cubic ordered Ga0.75Al0.25P (P-43m), substitutional palladium on the gallium site, alloy with an ordered atomic arrangement by r2SCAN (remark: this charge state isn't settled) -> distance from the Pd atom to its nearest neighbour, P (charge +1) 2.31 Å, displacement of the Pd atom from the lattice site (charge +1) 0.23 Å, distance from the Pd atom to its nearest neighbour, P (charge 0) 2.37 Å, displacement of the Pd atom from the lattice site (charge 0) 0.01 Å, distance from the Pd atom to its nearest neighbour, P (charge -1) 2.35 Å, displacement of the Pd atom from the lattice site (charge -1) 0.15 Å